Computed values

At the DFT (LDA) level, AlAsB<sub>2</sub>PSb (space group Cm) (remark: doubtful: it includes the strain energy of another functional's geometry) shows a ΔH<sub>mix</sub> relative to AlB<sub>2</sub>P<sub>2</sub>Sb (P3m1) and AlB<sub>2</sub>As<sub>2</sub>Sb (P3m1) of 0.464 meV per atom.
According to revTPSS, Al<sub>2</sub>As<sub>3</sub>B<sub>4</sub>PSb<sub>2</sub> (space group Cm) (remark: doubtful: it includes the strain energy of another functional's geometry) has a ΔH<sub>mix</sub> relative to AlB<sub>2</sub>P<sub>2</sub>Sb (P3m1) and AlB<sub>2</sub>As<sub>2</sub>Sb (P3m1) of -22.73 meV per atom.